formula  space group  system  theory  remark  result
α-quartz SiO2  P3_221  substitutional magnesium impurity at the silicon site neighboring a substitutional germanium impurity at the silicon site (Mg_Si–Ge_Si), charge -1, spin 1/2, about C1 symmetry, nucleus: Ge with 4 O at 1.73 to 1.74 Å, part of the defect, 1.74 Å from the atom with the most spin  r2SCAN on HSE06 geometries  HSE06, which gave the structure, may spread the hole too far; the isotropic part lacks core polarization  ⁷³Ge Fermi contact hyperfine interaction 17.0 MHz; ⁷³Ge axial hyperfine parameter b (defined by A∥ = a + 2b) -0.29 MHz
bare Co(0001)  -  ordered monolayer of the alkyne C8H6 (R-C≡CH → RCC* + ½ H2, R = phenyl)  BEEF-vdW on rev-vdW-DF2 geometries  not checked against measurements; a small difference, which magnifies errors  incremental reaction energy per added molecule (3.17 → 3.81 nm⁻², negative if exothermic) -1.6 eV; incremental reaction energy per added molecule (3.81 → 4.76 nm⁻², negative if exothermic) -1.1 eV
otherwise clean Si(001)-2×1  -  reaction CH3* → CH2* + H* (decomposition of an adsorbed fragment; the group's H moves to a surface Si atom that is bonded to its site, and its C atom bonds to a surface Si atom that is bonded to its site) at neighbouring atoms of two dimers in one row (Si-CH3 and Si-H), 2.36 nm² cell  HSE06-D3(BJ)//r2SCAN+rVV10  not checked against measurements; a state with two lone dangling bonds may have a lower, spin-polarized form  reaction energy ΔE 0.24 eV
alpha-Al2O3  -  copper interstitial neighboring a substitutional magnesium impurity at the aluminum site (Cu_i–Mg_Al), charge -1, spin 1/2, about C3 symmetry, nucleus: O with 4 Al at 1.85 to 1.98 Å, 3.39 Å from the atom with the most spin, mean of 3 alike  HSE06  this charge is never the stable one  principal component of A(¹⁷O) with the smallest absolute value -5.83 MHz; oxygen-17 hyperfine interaction tensor eigenvalue with the middle absolute value -5.84 MHz; oxygen-17 hyperfine interaction tensor eigenvalue farthest from zero -7.20 MHz; core-polarisation term of the isotropic ¹⁷O HFCC -0.01 MHz
an extra H atom in amorphous W4N  -  in one cell, at the most stable site, with nearby atoms W 1.89, W 1.90, W 1.94 Å away, without zero-point energy  PBEsol on rescaled r2SCAN geometries  not checked against measurements; a learned potential made the glass  solution energy per atom at the energetically most favourable site, relative to H2(g) -0.32 eV
the second transition state in the aqueous cleavage of the Si-Si bond of Si(NH2)3-SiH3 (a cluster model of silicon-rich nitride) by F⁻  -  3 further explicit waters, etchant at 1 mol/L, associative path; at this point: Si-Si breaks  B3LYP-D4/C-PCM  -  Si–Si_LG distance (LG: leaving group) 3.364 Å; modulus of the imaginary frequency ω_i 112 cm⁻¹
tetragonal GeO2  -  hydrogen interstitial neighboring a substitutional arsenic impurity at the germanium site (H_i–As_Ge), charge +1, spin 1/2, about C1 symmetry, nucleus: O with 2 Ge at 1.86 to 1.93 Å and 1 As at 1.91 Å, 1.91 Å from the atom with the most spin  r2SCAN on HSE06 geometries  this charge is never the stable one  ¹⁷O C_Q 8.29 MHz; Voronoi spin population of the atom 0.104 electrons
a 5-atom Ti cluster on bare monoclinic HfO2(-111)  -  lowest form found, unreacted with the surface  PBEsol  the same calculation in r2SCAN+rVV10 missed its lab check; rests on an intact structure that is metastable against reacting with the surface  −E_form per atom of the adsorbed cluster, relative to isolated adatoms (positive = stable) 1.32 eV; binding energy of one atom to the rest of the adsorbed cluster, relative to an isolated adatom (positive if bound) 1.50 eV; fragmentation energy into adsorbed clusters of 3 and 2 atoms 1.88 eV
aluminum vacancy near the interface of (0001)-oriented Al0.25Ga0.75N with Al2O3  -  6.0 Å inside Al0.25Ga0.75N from its Ga-polar (0001) interface with Al2O3 (interface 1), bonded to 4 N  HSE06  one site in one model; the defect moves or rebonds away from this site; this method missed its lab check  isotropic hyperfine coupling constant A_iso of the 14N nucleus with the most spin density, charge state +2 54.8 MHz
bare (110)-oriented molybdenum surface  -  C atom (bonded to H and 2 C, and to Mo of the surface; one of 2 alike) of intact adsorbed MgCp2, 0.89 nm⁻² coverage  r2SCAN on r2SCAN+rVV10 geometries  partly dissociated, with a bond stretched by over 18%  Bader charge on C in the ground state -0.30 e; Bader atomic charge q(C) in the core-hole final state, hole charge counted -1.25 e; adsorbate's uptake of Bader electrons in response to core ionisation (overstates the charge transfer) 0.80; range of initial-state C 1s core-level shifts among like atoms (max − min) 0.14 eV
amorphous indium-zinc oxide (1:1 In:Zn)  -  O atom (bonded to 4 Zn; 3.71 Å from the defect) at an O vacancy with one H 4.6 Å away (charge -1; as H on metal; the missing O was bonded to 3 In and 1 Zn; the metals nearest to the vacant site are In at 1.7 Å, In at 2.3 Å, In at 2.5 Å, In at 2.5 Å and Zn at 3.5 Å)  r²SCAN  not checked against measurements; a learned potential made the glass; it may ionize in a larger cell; metals trap two of the electrons, and in HSE06 such forms are almost never as stable as charge +1; without the cell's charged background, about 0.2 eV higher per unit of positive charge; with the core hole its sign may differ  initial-state O 1s core-level binding energy shift relative to the O average in the defect-free film -0.61 eV; O 1s BE shift (initial state only, same atom, defective minus pristine) -0.36 eV
a-InGaZnO (In:Ga:Zn = 10:1:1)  -  O atom (bonded to 2 In and 1 Ga; 3.01 Å from the defect) at an O vacancy (charge +2; the missing O was bonded to 4 In; nearest metals In at 2.3 Å, In at 2.5 Å, In at 2.5 Å, In at 3.1 Å and In at 3.6 Å)  LAK on r2SCAN geometries  such values missed their lab check; a learned potential made the glass  ¹⁷O C_Q 3.74 MHz
baddeleyite (ZrO2)  -  substitutional aluminum impurity at the zirconium site neighboring a substitutional aluminum impurity at the zirconium site (Al_Zr–Al_Zr), charge 0, atom: O with 1 O at 1.48 Å, 1 Al at 1.87 Å and 1 Zr at 2.38 Å, 1.9 Å from the defect  PBEsol ΔSCF on r2SCAN geometries  such values missed their lab check  O 1s XPS chemical shift vs. the equivalent site in the defect-free crystal 1.94 eV; ΔE_B(O 1s) relative to the perfect-crystal O site average 2.16 eV
a-InGaZnO (In:Ga:Zn = 3:2:1)  -  O atom (bonded to 4 In; 2.53 Å from the defect) at an O vacancy holding one H (charge -1; as H on metal; the missing O was bonded to 4 In; nearest metals In at 1.9 Å, In at 2.1 Å, In at 2.4 Å, In at 2.9 Å and Ga at 3.5 Å)  HSE06 on r2SCAN geometries  such values missed their lab check; a learned potential made the glass; it may ionize in a larger cell; metals trap two of the electrons, and in HSE06 such forms are almost never as stable as charge +1  ¹⁷O C_Q 2.76 MHz
reaction NiCl2* + H* → NiCl* + HCl* on Si-terminated NiSi2(111) precovered with 7.8 H per nm²  -  A = 1.15 nm²  r2SCAN+rVV10//rev-vdW-DF2  the same calculation in rev-vdW-DF2 missed its lab check on clean surfaces' barriers; an adsorbed state may be short-lived; the layer rearranges into a higher form than its reference, and a lower one may exist  E_a,rev (from separately adsorbed products) 0.85 eV
V_Si near the interface of HfO2-capped SiO2 on Si(110)  -  Si side of interface 1 (upper Si(110) face adjoining SiO2), depth 2.8 Å, site with 4 Si neighbors  r²SCAN  one site in one model; includes a wider rearrangement of the stack; not converged with the cell's size; the same calculation in HSE06 missed its lab check  effective electron correlation energy, U_eff, of the defect in charge state +1 -0.37 eV
Ru(10-10) with 1.1 Cl per nm² on its terrace  -  etch step *RuO2 + *Cl → RuO2Cl(g) (the Ru is an adatom, and takes Cl from the terrace), 0.92 nm² cell  transition-state theory on RPBE//r2SCAN+rVV10  not checked against measurements; its electronic state is in doubt; r2SCAN+rVV10's magnetism here may be an artefact; the products lie above the transition state  log10 k for crossing the barrier at 25 °C (k in s⁻¹) 4.2; log10 k for crossing the barrier at 250 °C (k in s⁻¹) 7.9; log10 k for crossing the barrier at 600 °C (k in s⁻¹) 9.8
reaction Al(N(CH3)2)(dmap)* → Al(dmap)* + N(CH3)2* on Al/Cu-terminated θ-CuAl2(101)  -  dmap: 1-dimethylamino-2-propoxide  RPBE//rev-vdW-DF2  this method puts whole depositions too far uphill  reaction energy with each species adsorbed separately -0.09 eV
A-type La2O3  -  substitutional aluminum impurity at the lanthanum site neighboring a substitutional aluminum impurity at the lanthanum site (Al_La–Al_La), charge +1, spin 1/2, about C1 symmetry, nucleus: La with 7 O at 2.31 to 2.75 Å, 2.75 Å from the atom with the most spin  DD-PBE0 on HSE06 geometries  -  Voronoi spin population of the atom 0.009 electrons
interstitial N near the interface of Si4O5N2 on Si(001)  -  1.5 Å into the Si from interface 2, bonded to 3 Si at charge +1, bonded to 2 Si at charge -1, Fermi level at the VBM of Si, against N2 molecules  HSE06  one site in one model; includes a wider rearrangement of the stack; the defect moves or rebonds away from this site; not checked against measurements  defect formation energy in charge state +1 -0.59 eV
a-InGaZnO4 with interstitial H  -  sample-averaged  HSE06 (relaxed in HSE06) + transition-state theory with r2SCAN prefactors  a learned potential made the glass; the activation energy is too high, to judge by measurements  log10 diffusion coefficient (cm²/s) of the defect with charge +1 at T = 100 °C -18.3; log10 diffusion coefficient (cm²/s) of the defect with charge +1 at T = 200 °C -14.8; log10 diffusion coefficient (cm²/s) of the defect with charge +1 at T = 300 °C -12.4
oxygen vacancy near the a-La2O3/a-HfO2 interface  -  interface 1, depth 5.7 Å into a-La2O3, 4 lanthanum neighbors  HISS  one site in one model; the glass itself may hold the carrier; includes a wider rearrangement of the stack; not converged with the cell's size; the same calculation in HSE06 missed its lab check  E(-1/-2) − E_V, with E_V of amorphous La2O3 5.00 eV
intermediate of the gas-phase ligand exchange Mo((CH3)3CN)2(N(CH3)2)2 + BH3 → MoH((CH3)3CN)2(N(CH3)2) + BH2N(CH3)2  -  S = 0, new bonds formed and old bonds not yet broken  r2SCAN-D4//ωB97X-D3(BJ)  not checked against measurements  enthalpy at 298 K with respect to the infinitely separated reactants -169.7 kJ/mol
interstitial H near the interface of SiO2 on Si0.75Ge0.25(110) strained to Si  -  4.3 Å into the amorphous SiO2 from interface 1, bonded to 1 Si at charge +1, bonded to 1 Si at charge -1, Fermi level at the VBM of Si0.75Ge0.25, against H2 molecules  HISS  one site in one model; its rebonding leaves an atom further out short of a bond; not checked against measurements  defect formation energy in charge state +1 0.68 eV; defect formation energy in charge state -1 1.88 eV